First-principles data

Formula, Space group, Case, Functional, Remark, Result
SiO2/Si(110), -, Si atom (bonded to 1 O at 1.66 Å and 3 Si at 2.34 to 2.40 Å; 5.3 Å from the defect's centre; 0.7 Å into the Si from the interface) at interstitial H (charge +1; 0.1 Å into the amorphous SiO2 from the interface) in a stack, r2SCAN ΔSCF on HSE06 geometries, atoms' shifts narrowly missed their lab check; one small model of the interface; the frozen core made Si's shifts 12% too large in test molecules, core-level Si 2p binding-energy shift (relative to the same atom without the defect) 0.24 eV
4H-SiC/SiO2 heterostructure formed on the polar faces, -, Si atom (bonded to 3 O at 1.61 to 1.65 Å and 1 Si at 2.41 Å; 1.3 Å from the defect's centre; 3.6 Å into the amorphous SiO2 from the interface at the Si face (0001) of 4H-SiC) at an O vacancy (charge 0; 2.7 Å into the amorphous SiO2 from the interface at the Si face (0001) of 4H-SiC) in a stack, r2SCAN ΔSCF on HSE06 geometries, atoms' shifts narrowly missed their lab check; one small model of the interface; the frozen core made Si's shifts 12% too large in test molecules; includes this model's interface dipole, core-level Si 2p binding-energy shift (relative to the mean line inside the 4H-SiC without the defect) 1.49 eV
amorphous Hf0.5Zr0.5O2 on amorphous SiO2, -, Si atom (bonded to 3 O at 1.63 to 1.68 Å and 1 Si at 2.58 Å; 1.4 Å from the defect's centre; 2.0 Å into the amorphous SiO2 from the interface) at an O vacancy (charge 0; 3.1 Å into the amorphous SiO2 from the interface) in a stack, PBEsol ΔSCF on HSE06 geometries, atoms' shifts narrowly missed their lab check; one small model of the interface; the frozen core made Si's shifts 12% too large in test molecules, core-level Si 2p binding-energy shift (relative to the same atom without the defect) -0.68 eV; initial-state part of the Si 2p shift (relative to the same atom without the defect) -0.10 eV; final-state (screening) part of the Si 2p shift (relative to the same atom without the defect) -0.58 eV
pseudomorphic Si on Si0.75Ge0.25(001), -, Si atom (bonded to 4 Si at 2.36 to 2.37 Å; 2.9 Å from the defect's centre; 2.0 Å into the Si from the interface) at interstitial H (charge -1; 1.9 Å into the Si from the interface) in a stack, PBEsol ΔSCF on HSE06 geometries, atoms' shifts narrowly missed their lab check; one small model of the interface; the frozen core made Si's shifts 12% too large in test molecules, core-level Si 2p binding-energy shift (relative to the same atom without the defect) -0.24 eV; initial-state part of the Si 2p shift (relative to the same atom without the defect) -0.24 eV; final-state (screening) part of the Si 2p shift (relative to the same atom without the defect) 0.00 eV
h-boron nitride, "P6_3/mmc, no. 194", "silicon-beryllium pair (Si(B)–Be(B)), at the measured lattice, charge 0, atom: Si with 4 N at 1.62 to 2.01 Å, part of the defect", r2SCAN ΔSCF, such values missed their lab check; the frozen core may make Si's shifts 10 to 20% too large, core-level Si 2p binding-energy shift (relative to Si on B's site at charge +1) -1.24 eV; initial-state part of the Si 2p shift (relative to Si on B's site at charge +1) -1.24 eV; final-state (screening) part of the Si 2p shift (relative to Si on B's site at charge +1) 0.00 eV
interface model of monoclinic HfO2(001) on a-SiO2, -, Si atom (bonded to 4 O at 1.62 to 1.66 Å; 2.7 Å from the defect's centre; 4.4 Å into the amorphous SiO2 from the interface) at an O vacancy (charge +2; 6.2 Å into the amorphous SiO2 from the interface) in a stack, PBEsol ΔSCF on HSE06 geometries, atoms' shifts narrowly missed their lab check; one small model of the interface; includes a wider rearrangement of the stack; atoms move off their sites; the frozen core made Si's shifts 12% too large in test molecules; not converged with the cell's size, core-level Si 2p binding-energy shift (relative to the same atom without the defect) 0.75 eV; initial-state part of the Si 2p shift (relative to the same atom without the defect) 0.82 eV
4H-SiC, P63mc, "interstitial Rh, 4H polytype, charge -1, atom: Si with 4 C at 1.76 to 1.89 Å, 3.8 Å from the defect", r2SCAN ΔSCF, such values missed their lab check; the frozen core may make Si's shifts 10 to 20% too large, core-level Si 2p binding-energy shift (relative to the same site in the perfect crystal) -0.72 eV; core-level Si 2p binding-energy shift (relative to the mean over Si's sites in the perfect crystal) -0.70 eV; initial-state part of the Si 2p shift (relative to the same site in the perfect crystal) -0.69 eV; final-state (screening) part of the Si 2p shift (relative to the same site in the perfect crystal) -0.03 eV
a-SiO2 on rutile SnO2(101), -, Si atom (bonded to 5 O at 1.61 to 1.96 Å; 1.3 Å into the amorphous SiO2 from the interface) in a stack, HSE06 ΔSCF, atoms' shifts narrowly missed their lab check; one small model of the interface; the frozen core made Si's shifts 12% too large in test molecules, core-level Si 2p binding-energy shift (relative to the mean line inside the amorphous SiO2) 0.19 eV
Si3N4/Si(001), -, Si atom (bonded to 1 H at 1.50 Å and 3 N at 1.67 to 1.74 Å; bonded to the added H; 1.8 Å into the amorphous Si3N4 from the interface) at an N vacancy with added H (charge 0; 0.3 Å into the amorphous Si3N4 from the interface) in a stack, HSE06 ΔSCF, atoms' shifts narrowly missed their lab check; one small model of the interface; atoms move off their sites; the frozen core made Si's shifts 12% too large in test molecules, core-level Si 2p binding-energy shift (relative to the same atom without the defect) -0.58 eV
SiO2 on Si0.5Ge0.5(001) strained to Si, -, "Si atom (bonded to 1 H at 1.47 Å, 2 O at 1.62 to 1.76 Å and 1 Si at 2.31 Å; bonded to the added H; 0.2 Å into the Si0.5Ge0.5 from the interface) at interstitial H (charge +1; 0.4 Å into the amorphous SiO2 from the interface) in a stack", HSE06 ΔSCF, atoms' shifts narrowly missed their lab check; one small model of the interface; the alloy is an ordered stand-in; includes a wider rearrangement of the stack; the frozen core made Si's shifts 12% too large in test molecules, core-level Si 2p binding-energy shift (relative to the same atom without the defect) 0.61 eV
Si3N4 capped with SiO2, -, Si atom (bonded to 3 N at 1.60 to 1.68 Å; 2.1 Å from the defect's centre; 6.6 Å into the amorphous Si3N4 from the interface) at an N vacancy (charge 0; spin moment 1 μB; 6.2 Å into the amorphous Si3N4 from the interface) in a stack, HSE06 ΔSCF, atoms' shifts narrowly missed their lab check; one small model of the interface; the mean of any spin-split line; the frozen core made Si's shifts 12% too large in test molecules, core-level Si 2p binding-energy shift (relative to the same atom without the defect) -0.45 eV
HfO2/SiO2 gate stack on Si0.5Ge0.5(001) biaxially strained to Si, -, "Si atom (bonded to 1 O at 1.65 Å, 2 Ge at 2.39 to 2.42 Å and 1 Si at 2.48 Å; 1.3 Å from the defect's centre; 0.4 Å into the Si0.5Ge0.5 from the Si0.5Ge0.5/SiO2 interface at the channel's upper face) at an O vacancy (charge 0; 0.1 Å into the amorphous SiO2 from the Si0.5Ge0.5/SiO2 interface at the channel's upper face) in a stack", r2SCAN ΔSCF on HSE06 geometries, atoms' shifts narrowly missed their lab check; one small model of the interface; the alloy is an ordered stand-in; the frozen core made Si's shifts 12% too large in test molecules, core-level Si 2p binding-energy shift (relative to the mean line inside the Si0.5Ge0.5 without the defect) 1.11 eV